At the r²SCAN ΔSCF on HSE06 geometries level, an added S atom (bonded to 3 In at 2.47 to 2.58 Å and 1 Zn at 2.56 Å; 1.5 Å into the amorphous InGaZnO4 from the interface) at an O vacancy with added S (charge 0; 1.5 Å into the amorphous InGaZnO4 from the interface) in a stack of amorphous SiO$_{2}$ film on amorphous InGaZnO$_{4}$ (remark: atoms' shifts narrowly missed their lab check; one small model of the interface) shows a S 2p3/2 core level to amorphous InGaZnO$_{4}$ VBM energy separation (calibrated to one measured peak) of 160.47 eV.

At the r2SCAN level, an H atom (neighbours In at 1.87 Å (which has 5 O), In at 1.96 Å (6 O); nearest O at 2.39 and 2.44 Å) at an O vacancy with one H 2.5 Å away (charge 0; as H on metal; the missing O was bonded to 1 In and 3 Ga; the metals nearest to the vacant site are Ga at 1.8 Å, Ga at 2.0 Å, Ga at 2.3 Å, In at 2.6 Å and Ga at 3.2 Å) in amorphous InGaO_x (In/Ga = 1/2) (remark: not checked against measurements; a learned potential made the glass; this form is never the stable one in HSE06) shows an isotropic hyperfine coupling a$_{iso}$(¹H) of 51.9 MHz, a principal value of A(¹H) with the smallest magnitude of 49.3 MHz, an A$_{mid}$(¹H) (hyperfine principal value of intermediate magnitude) of 49.8 MHz and a ¹H hyperfine coupling tensor principal component (largest in magnitude) of 56.6 MHz.

At the rev-vdW-DF2 level, the band of the bend of OH bonded to two Hf and Mo (mixed with the bend of OH bonded to two Hf; the higher in wavenumber of 2 such; one mode per cell) at the reacting site after the step O-H* + MoO2Cl2 → O-MoO2Cl* + HCl on hydroxylated monoclinic HfO$_{2}$(001) slab carrying 7.6 bridging OH groups per square nanometer (lateral cell size 1.1 nm²) (remark: such values missed their lab check in r2SCAN+rVV10; the product may have lower forms) shows a harmonic frequency ω of 778 cm^-1.

According to HSE06, the $\mathrm{W_{Hf}}$ defect in ordered Hf$_{0.5}$Zr$_{0.5}$O$_{2}$ [Pc] (polar orthorhombic phase, Hf and Zr in alternate (001) planes, charge -1, spin 3/2, about C1 symmetry, nucleus: O with 2 Zr at 2.11 to 2.24 Å, 1 W at 2.21 Å and 1 Hf at 2.24 Å, 2.21 Å from the atom with the most spin) has a principal component of A(¹⁷O) with the smallest absolute value of -1.02 MHz, an oxygen-17 hyperfine interaction tensor eigenvalue with the middle absolute value of -4.50 MHz, a ¹⁷O A-tensor eigenvalue of largest magnitude of -6.13 MHz and a core-polarisation term of the isotropic ¹⁷O HFCC of 1.03 MHz.

According to PW6B95-D3(BJ)//ωB97X-D3(BJ), the vapor-phase conversion of Mo(CO)₅ into MoHBr(CO)₅ via HBr oxidative addition (remark: the same calculation in ωB97M-V missed its lab check on activation energies; part of the path wasn't followed, so the barrier may be higher) has a relative enthalpy ΔH of the singlet TS in step 2 of 2 at 298 K (separated reactants as zero) of -34.3 kJ/mol.

According to HSE06, Br on O's site in alpha-TeO2 [P41212] (remark: this charge state isn't settled) has a d$_{NN}$(Br–Te) at q = +1 of 2.59 Å, a Br dopant offset from the lattice site at q = +1 of 0.33 Å, a d$_{NN}$(Br–Te) at q = -1 of 2.59 Å, a Br dopant offset from the lattice site at q = -1 of 0.28 Å, a d$_{NN}$(Br–Te) at q = -3 of 2.83 Å and a Br dopant offset from the lattice site at q = -3 of 0.45 Å.

At the PBEsol (partly with r²SCAN force constants) + T-matrix level, the $\mathrm{C_{Be}}$ defect in bromellite (beryllium oxide) (charge state -2, C relaxed off-center, resembling an interstitial–vacancy pair) (remark: not checked against measurements; the defect's scattering is probably a little low; a charged defect's resonance can depend on the cell's size) shows a lowest frequency of resonant phonon scattering, identified from phase shifts, sharp or broad of 5.3 THz.

According to rev-vdW-DF2, O in a subsurface interstice of ferromagnetic Ni(100) (1.8 O/nm², most stable site at a depth of 2.15–4.3 Å) has a largest atomic displacement in the host lattice of 0.25 Å and an energy cost of distorting the host lattice of 0.81 eV.

At the PBE0-D3(BJ)/SMD//B3LYP-D4 with no outer waters level, the aqueous equilibrium [Hf(OH)4(H2O)2] + C6H15NO3 ⇌ [Hf(C6H12NO3)(OH)(H2O)2] + 3 H2O (ligand, in any protonation state: triethanolamine) (remark: not checked against measurements, and ωB97M-V/SMD's mean absolute error on binding constants is 9.3 log units) shows a log K at 25 °C of 8.8.

At the HSE06 ΔSCF on r²SCAN+rVV10 geometries level, an F atom (bonded to C; one of 2 alike) of intact adsorbed CF2 on bare α-Al2O3(0001) (coverage 0.73 per nm²) (remark: its lab check passed, but had no case like this; at best metastable, as a reacted form is lower; less sure, as electrons probably drifted into a level that the hole pulls down) shows a BE(F 1s) relative to E$_{vac}$ of the surface prior to adsorption (single-line experimental calibration) of 693.71 eV.

According to RPBE, lattice diffusion of Mg in Cu (remark: the same calculation in r2SCAN missed its lab check) has a relative energy of substitutional Mg, referenced to the most stable Mg state there of 0.00 eV and a substitutional magnesium–copper vacancy pair energy relative to the most stable magnesium state there of 0.89 eV.

At the r²SCAN+rVV10 level, a surface O atom (bonded to 2 Cu, and to Si of the adsorbate; 0.8 Å above the adsorbate-free surface's top heavy atom) beside reacted trisilylamine (split into H8NSi3 (on Cu and O) and H (on Cu)) on pristine Cu$_{2}$O (111) facet (coverage = 0.81/nm2) (remark: another termination may be more stable; the surface is metastable, as it has a lower form; other products may be lower) shows an O-Cu bond length (min) of 1.84 Å, a maximum O–Cu bond length of 1.87 Å and an O(surface)-Si(adsorbate) bond distance of 1.63 Å.

At the ωB97M-V/SMD//B3LYP-D4 level, Ge–N bond breaking by OH⁻(aq) in the GeF$_{3}$-NH$_{2}$ cluster model of an oxidized Ge nitride surface (3 additional explicit H₂O, etchant at 1 mol L⁻¹, associative reaction path) (remark: this method missed its lab check) shows an activation free energy at 25 °C (largest rise from the reactants or any earlier minimum) of 45.6 kJ/mol and a log₁₀(k$_{TST}$/s⁻¹) per bond (25 °C, [etchant] = 1 M) of 4.8.

At the TASK on r²SCAN geometries level, BP (space group F-43m) doped with C to 2.7×10²¹ cm⁻³ (6.25% substitution of B) (periodic dopants in the neutral charge state, lattice vectors of the r2SCAN-relaxed undoped host, spin-orbit effects omitted) (remark: not checked against measurements) shows a ΔE$_{V}$ on doping (host-core aligned) of -0.163 eV, a Bloch character retained by the valence band edge of 97 %, a C character at the top of the valence band of 2.4 %, a ΔE$_{CBM}$ (doped minus undoped, host cores aligned) of -0.262 eV, a spectral weight retained by the conduction band edge of 88 % and a C character at the bottom of the conduction band of 6.9 %.

At the rev-vdW-DF2 level, Rh in place of one Ni atom 0.7 Å below the Ni-terminated δ-Ni2Si(100) surface (axes b < a < c) (remark: this method missed its lab check on pure metals) shows an energy change on moving the impurity to this site from an equivalent site 3.8 Å below the surface of 0.04 eV.

According to r2SCAN, S on P's site at the P core of the Lomer edge dislocation in GaP [F-43m] (Burgers vector 1/2⟨110⟩, line along ⟨110⟩, glide plane (001), core structure: 5/7 ring, one defect per 15.4 Å of line) (remark: the crystal between the cell's cores is strongly sheared) has a distance between S and its closest neighboring atom at the core, charge +1 of 2.31 Å, a net atomic charge of S at the dislocation core from Löwdin population analysis, charge state +1 of -0.05 e, a core-centre distance of the minimum-energy site, charge +1 of 3.8 Å and an excess Voronoi volume, in the undecorated dislocation core, of the lowest-energy site for defect charge +1 of -10.9 %.

At the PBEsol on HSE06 geometries level, a $\mathrm{Si_{Ge}}$-$\mathrm{V_{O}}$ pair in rutile germania [P4$_{2}$/mnm] (charge +1, spin 1/2, about C2v symmetry, nucleus: Ge with 5 O at 1.83 to 1.90 Å, with the most spin, mean of 2 alike) (remark: this charge is never the stable one; the isotropic part lacks core polarization) shows an isotropic ⁷³Ge hyperfine constant of -206 MHz and a ⁷³Ge anisotropic hf coupling A$_{aniso}$ (A∥ = A$_{iso}$ + 2A_aniso) of -5.87 MHz.

According to r2SCAN, an O atom (bonded to 2 In and 1 Ga; 3.35 Å from the defect) at an O vacancy (charge +2; the missing O was bonded to 1 In, 2 Ga and 1 Zn; nearest metals In at 2.3 Å, Zn at 2.4 Å, Ga at 2.6 Å, Ga at 2.7 Å and Ga at 3.1 Å) in amorphous 3:2:1 indium-gallium-zinc oxide (remark: not checked against measurements; a learned potential made the glass; without the cell's charged background, about 0.2 eV higher per unit of positive charge; with the core hole its sign may differ) has an initial-state contribution to the O 1s binding energy shift from the average over O atoms in the defect-free film of -0.18 eV and an initial-state O 1s core-level binding energy shift relative to the same atom in the defect-free structure of -0.14 eV.

According to r²SCAN+rVV10 on rescaled r²SCAN geometries, P trapped at a vacancy of Hf in HfN [Fm-3m] (P next to 1 N) (remark: not checked against measurements; the small cell strains the interstitial, raising its energy) has an interstitial P–vacancy binding energy without zero-point correction (positive = attractive) of 2.59 eV and an energy released when the vacancy captures an interstitial P atom (positive if exothermic, with r²SCAN zero-point correction) of 2.62 eV.

At the PBEsol on HSE06 geometries level, an O vacancy (charge +2; 0.1 Å into the amorphous SiO2 from the SiO2/HfO2 interface nearest the channel's upper face; nearest its centre are O at 1.7 Å, O at 2.3 Å and Hf at 2.3 Å) in a stack of HfO2/SiO2 on Si(001) (remark: atoms' shifts narrowly missed their lab check; one small model of the interface; includes a wider rearrangement of the stack) shows an initial-state O 1s binding energy shift due to the defect, for a single atom 3.7 Å from the defect centre of 0.75 eV, an initial-state Si 2p binding energy shift due to the defect, for a single atom 3.9 Å from the defect centre of 0.63 eV, an initial-state ΔBE(O 1s) due to the defect (single atom, lower ΔBE of 2 site types 4.0 Å from defect center) of 0.11 eV and an initial-state ΔBE(O 1s) due to the defect (single atom, higher ΔBE of 2 site types 4.0 Å from defect center) of 0.77 eV.

According to rev-vdW-DF2, MoO$_{2}$(acetylacetonate)2 adsorbed on Mo(110) with an H precoverage of 4.6 nm⁻² (1.75 nm² cell, acac: acetylacetonate) (remark: this method missed its lab check on clean surfaces; an adsorbed state may be short-lived) has a ΔE$_{ads}$ relative to the clean surface (positive = weaker adsorption) of 0.03 eV.

According to r²SCAN+rVV10, antipolar orthorhombic Pbca Hf$_{0.5}$Zr$_{0.5}$O$_{2}$ (film constrained in plane to the (101) net of the polar phase, biaxially strained by +1%, own lowest-energy orientation, alloy modeled by one Hf$_{16}$Zr$_{16}$O$_{64}$ SQS) (remark: not checked against measurements) has a shortest edge length of the pseudo-cubic unit cell of 5.035 Å, an intermediate pseudocubic lattice parameter of 5.090 Å and a longest pseudocubic lattice parameter of 5.262 Å.

According to harmonic transition-state theory on RPBE//rev-vdW-DF2, the reaction Ir(EtCp)(chd)* + O* → Ir(chd)* + cyclo[C(CH2CH3)(O)CHCHCHCH]* on Ir(211) precovered with 7.7 O per nm² (1.82 nm² cell, chd: 1,3-cyclohexadiene) (remark: an adsorbate's ring lies on the surface, and has nearly left its metal; the path may rise further; only an estimate, as no saddle converged; may be too fast, as any rise to the separated fragments isn't counted) has a log10 of the forward rate coefficient in s⁻¹ per surface site at 200 °C, for unit coverages of the reactants of 6.8, a log10 of the forward rate coefficient in s⁻¹ per surface site at 300 °C, for unit coverages of the reactants of 8.3 and a log10 of the forward rate coefficient in s⁻¹ per surface site at 400 °C, for unit coverages of the reactants of 9.3.

At the r2SCAN level, the $\mathrm{Al_{La}}$ defect in hexagonal lanthana [P$\bar{3}$m1] (charge state -1, Cs symmetry, close to C3v) shows a mean separation of the defect's aluminum atom from 4 neighbouring oxygen atoms of 1.794 Å and a net integrated spin magnetization of 1 Bohr magnetons.